r2SCAN+rVV10 run on ScBiS₃ (P2₁/m) finished: DOS effective mass md* of the conduction band = 0.98 m_e, effective density of states at the conduction band edge at 300 K = 2.4e+19 per cm³, splitting between the lowest and second-lowest conduction bands = 0.65 eV, effective mass of a hole (m*h) = 0.69 m_e, mh* (DOS) = 1.2 m_e, effective density of states at the valence band edge at 300 K = 3.2e+19 per cm³
r²SCAN run on Co₂La₂Si (C2/c) finished: heat of formation = -0.28 eV atom⁻¹
r²SCAN run on TaV5Ir2 (P-4m2) finished: ωp = 3.87 eV, Fermi-surface rms average of vF = 4.29 ×10⁵ m/s, product of resistivity and mean free path = 14.4 ×10⁻¹⁶ Ω m², lowest free-carrier plasma energy = 3.85 eV, maximum plasma frequency = 3.91 eV, ρλ along the most favorable axis = 14.0 ×10⁻¹⁶ Ω m²
r2SCAN+rVV10 run on K2TlUSe4 (P2/m) finished: theoretical electronic band gap = 0.51 eV
HSE06 run on ZnSe₂O₅ (Pbcn) finished: theoretical min. direct gap = 4.41 eV, theoretical band gap including spin-orbit coupling = 4.41 eV
r²SCAN run on CaCsH₂F (P4/mmm) finished: ab-plane effective electron mass = 0.48 m_e, electron effective mass along the c axis = 0.47 m_e
r2SCAN with spin–orbit coupling run on Pt₃MgO₆ (Cmmm) finished: energy separation of the spin-split valence bands = 0.00 meV, VB spin-splitting coefficient α = 0.00 eV Å, spin splitting of the conduction band = 0.00 meV, coefficient α of the linear-in-k spin splitting in the conduction band = 0.00 eV Å
r²SCAN run on Sn₂Au₃PdLa₂ (P3m1) finished: Au 5d orbital occupancy per atom = 9.6, occupied Au 5d band centre relative to EF = -4.76 eV, Sn 5s orbital occupancy per atom = 1.5, occupied Sn 5s band centre relative to EF = -7.40 eV, Sn 5p orbital occupancy per atom = 2.9, occupied Sn 5p band centre relative to EF = -2.60 eV
r2SCAN+U+rVV10 run on CrIn₂F₅ (C2/m) finished: mean atomic volume = 16.6 Å³ per atom
HSE06 run on Nb₃SeI₃Cl₄ (P3m1) finished: theoretical min. direct gap = 1.65 eV, theoretical band gap including spin-orbit coupling = 1.44 eV, theoretical smallest same-k valence-to-conduction gap with SOC = 1.49 eV
r2SCAN+rVV10 run on SnFr₂Cl₆ (Fm3̄m), 119Sn Mössbauer resonance finished: chemical isomer shift of tin relative to SnO₂ or CaSnO₃ = 0.67 mm/s, quadrupole splitting ΔEQ of Sn = 0.00 mm/s
r2SCAN+rVV10 shifted to the HSE06 gap run on C₆H₄MoN₆O₈Zn₂ (I4̄2m) finished: optical absorption edge at 1 μm⁻¹ (direct transitions only) = 3.51 eV, theoretical excess of the optical onset over the energy gap = 0.00 eV, optical absorption edge at 10 μm⁻¹ (direct transitions only) = 3.53 eV, optical absorption coefficient for vertical transitions at a wavelength of 589 nm = 0.00 per μm, ideal solar cell efficiency for a 0.5 μm thick absorber with direct absorption only = 1.2 %
r2SCAN+rVV10 run on Cs3La2PuS6 (C2/m) finished: μ_0M_s = 0.15 T
HSE06 run on C₁₀H₁₀Br₄Cl₂N₂O₂U (P1̄) finished: theoretical electronic band gap = 3.73 eV
r²SCAN run on NiV₂Si (P4/mmm) finished: main component Vzz of the EFG tensor at V = 1.86 ×10²¹ V/m², EFG asymmetry (V) = 0.73, unsigned quadrupole coupling constant (QCC) of V = 2.34 MHz, highest pure quadrupole resonance frequency of vanadium = 0.473 MHz, main component Vzz of the EFG tensor at Ni = -4.67 ×10²¹ V/m², EFG asymmetry (Ni) = 0.00
r2SCAN+rVV10 run on AuI (Cmme) finished: mean Au Bader volume = 24.0 Å^3, mean I Bader volume = 40.3 Å^3